DFT results

| Crystal | Symmetry | Case | Theory | Remark | Result |
|---|---|---|---|---|---|
| BaHfO6SrTi | I-4, No. 82 | - | MACE-MPA-0 (machine-learned potential) | - | cell volume per atom 13.6 Å³/atom |
| Ag3CuI4 | P-43m, No. 215 | neutral interstitial oxygen, 32-site supercell, all Δμ = 0 relative to the elemental phases | r²SCAN | doubtful: it includes the strain energy of another functional's geometry | formation energy E_f 0.89 eV |
| CHf4N | Cmmm, No. 65 | - | GGA-PBE | without LO-TO splitting | ω_max(Γ) 615 cm⁻¹ |
| AlGaHfSc | Imma, No. 74 | - | GGA-PBEsol | doubtful: it includes the strain energy of another functional's geometry | energy of mixing ΔE_mix (reference states: Sc2GaAl and Hf2GaAl, both in space group Cmmm) 35.79 meV per atom |
| SSeZr | C2/m, No. 12 | freestanding sheet, 2 ML | HSE06@PBE | - | CBM depth below vacuum 4.78 eV |
| niobium disulfide | P63/mmc, No. 194 | neutral niobium vacancy, 24 atoms per supercell | optB88-vdW | - | D(E) averaged from about 0.4 eV below to about 0.4 eV above EF 0.612 states/eV per atom |
| O4VW | P-6m2, No. 187 | substitutional nitrogen impurity at the oxygen site (next to 3 V), substitution level 1/16 | PBE+D3(BJ) | - | lattice parameter along the a axis 2.799 angstrom; c-axis length 9.766 angstrom; average distance from the dopant site to its 3 nearest neighbors 1.906 angstrom; change in average atomic volume 0.210 % |
| C2MoTa | P-6m2, No. 187 | (11-20) face, film 7.4 angstroms in thickness | GGA-PBEsol | - | E_surf 3.33 J/m^2 |
| Ge3Sn | C2/m, No. 12 | (1 1 0) face, H-terminated 8.0 Å slab | WC | doubtful: it includes the strain energy of another functional's geometry | excess energy per unit surface area vs. the bulk and free H2 molecules 0.293 J/m^2 |
| HfN4Si2 | P21/m, No. 11 | - | GGA-PBEsol | - | formation energy per atom -1.28 eV/atom |
| Nb2O8SnV | Imm2, No. 44 | - | HSEsol | - | max. atomic spin moment ms 2.330 Bohr magnetons |
| Al3As6Ga5InSb3 | P31m, No. 157 | - | PET-OMAD-S (machine-learned potential) | - | bulk elastic modulus 58 GPa |